First-principles data

We ran DD-PBE0 on HSE06 geometries on a H$_{\mathrm{i}}$-Ba$_{\mathrm{Hf}}$ pair in monoclinic hafnium(IV) oxide (charge 0, spin 1/2, about C1 symmetry, nucleus: Hf with 7 O at 2.00 to 2.77 Å, 2.77 Å from the atom with the most spin) (remark: this charge is never the stable one; the isotropic part lacks core polarization) and found that its isotropic hyperfine coupling constant of ¹⁷⁷Hf is -14.3 MHz and its axial part (A∥ − A$_{iso}$)/2 of the ¹⁷⁷Hf hyperfine tensor is 0.30 MHz.

We ran r²SCAN on HSE06 geometries on a W$_{\mathrm{Hf}}$-La$_{\mathrm{Hf}}$ pair in ordered Hf$_{0.5}$Zr$_{0.5}$O$_{2}$ (Pc, no. 7) (polar orthorhombic phase, Hf and Zr in alternate (001) planes, charge -2, spin 3/2, about C1 symmetry, nucleus: Hf with 7 O at 2.03 to 2.28 Å, 3.78 Å from the atom with the most spin) (remark: hardly checked against measurements for such a metal; the isotropic part lacks core polarization) and found that its isotropic hyperfine coupling constant of ¹⁷⁷Hf is 1.60 MHz and its axial part (A∥ − A$_{iso}$)/2 of the ¹⁷⁷Hf hyperfine tensor is -0.13 MHz.

When B on Si's site next to F on O's site in HfSiO4 (I41/amd) (charge -1, spin 1/2, about Cs symmetry, nucleus: Hf with 7 O at 2.09 to 2.32 Å and 1 F at 2.18 Å, 3.39 Å from the atom with the most spin) is calculated with DD-PBE0 on HSE06 geometries (remark: this charge is never the stable one; the isotropic part lacks core polarization), the isotropic hyperfine coupling constant of ¹⁷⁷Hf is 28.9 MHz and the axial part (A∥ − A$_{iso}$)/2 of the ¹⁷⁷Hf hyperfine tensor is 1.32 MHz.